Simulation summary

crystal; symmetry; theory; V0 (MLIP-relaxed structure) [A^3/atom]; MLIP formation energy (MLIP-relaxed structures) [eV atom⁻¹]; energy relative to competing phases from a machine-learning potential at its own optimized geometries [meV atom⁻¹]
KCuHg3S4; Cm; the learned potential PET-MAD, at its own relaxed structure and not DFT's; 24.45; -0.433; 44